Computed values

At the DFT-PBEsol level, Li2GeSSe2 [Imm2] shows an average volume per atom of 21.8 Å³/atom.

At the DFT-HSE06 level, Ca2AuSb [I4/mmm] shows an average volume per atom of 26.6 Å³/atom.

According to SG4, Zr2Ag2GaAl [P-6m2] has an average volume per atom of 18.0 Å³/atom.

At the DFT-r2SCAN level, ZnAl2SnN4 [I-4] shows an average volume per atom of 11.8 Å³/atom.

According to DFT-r2SCAN, ScCuSe2 [C2/m] has an average volume per atom of 20.8 Å³/atom.

At the DFT-HSE06 level, TaNbV3 [Cm] (at 6 GPa) shows an average volume per atom of 14.7 Å³/atom.

According to DFT-r2SCAN, GaAlBSbP2 [C2] has an average volume per atom of 19.6 Å³/atom.

At the DFT-PBEsol level, Sc2GeTe4 [C2/m] shows an average volume per atom of 28.6 Å³/atom.